First-principles data

DFT (r2SCAN) predicts that a (100) slab of Cr$_{2}$Mo$_{3}$O$_{12}$ (chromium(III) molybdate) [Pbcn, No. 60] has an ionization energy of 7.4 eV.

DFT (r2SCAN) gives a (10-10) slab of LiFeO$_{2}$ (lithium iron dioxide) [P6$_{3}$mc, No. 186] an ionization energy of 4.3 eV.

DFT (r2SCAN) predicts that the (001) surface of NdOCl [P4/nmm] (remark: 4f levels left out) has an ionization energy of 7.5 eV.

DFT (r2SCAN) gives the (010) surface of Be2BPN4 [Pc] an ionization energy of 6.6 eV.

r²SCAN+rVV10 predicts that a (110) slab of GaSb$_{3}$Sr$_{3}$ [P2$_{1}$/c, No. 14] has an ionization energy of 3.7 eV.

r²SCAN+U predicts that a (100) slab of AlMn$_{2}$O$_{8}$Sc$_{3}$ [P2$_{1}$3, No. 198] has an ionization energy of 4.2 eV.

r²SCAN+U gives a (0001) slab of FeO$_{3}$Sb [R-3, No. 148] an ionization energy of 5.4 eV.

r²SCAN+D4 predicts that a (0001) slab of hexagonal boron nitride has an ionization energy of 6.1 eV.

r²SCAN+rVV10 predicts that a (0001) slab of BaThO$_{3}$ (barium thorium oxide) [R-3, No. 148] has an ionization energy of 3.2 eV.

DFT (r2SCAN) predicts that a (01-12) slab of AuO$_{2}$Sc [R-3m, No. 166] has an ionization energy of 5.1 eV.

DFT (r2SCAN) predicts that a (310) slab of Al$_{2}$LiN$_{6}$TaW$_{2}$ [Cmcm, No. 63] has an ionization energy of 4.0 eV.

DFT (r2SCAN) gives the (101) surface of In2P3N7 [P-421m] an ionization energy of 5.9 eV.

DFT (r2SCAN) predicts that the (11-1) surface of AlTaO4 [P2/c] has an ionization energy of 7.3 eV.

DFT (r2SCAN) predicts that the (010) surface of MgSiAs2 [Pna21] has an ionization energy of 5.5 eV.

Experimentally, Xe (solid, Fm-3m) has an ionisation energy of 9.8 eV (4.2 K, photoemission). r²SCAN+rVV10 predicts that a (20-21) slab of hcp xenon [P6$_{3}$/mmc, No. 194] has an ionization energy of 7.9 eV.

r²SCAN+rVV10 gives a (11-20) slab of Al$_{2}$NaP$_{3}$Sn [R3m, No. 160] an ionization energy of 4.7 eV.